Computed values

When monoclinic RuCa3O6 (P2_1/c, No. 14) is calculated with r2SCAN, the B_0 is 130 GPa.

When PbMg14FeSi8O32 (P-1) is calculated with r2SCAN+U, the B_0 is 127 GPa.

When cubic AlCsO2 (Fd-3m, No. 227) is calculated with r2SCAN, the B_0 is 102 GPa.

We ran r2SCAN on pyrochlore Sn2Lu2O7 and found that its B_0 is 192 GPa.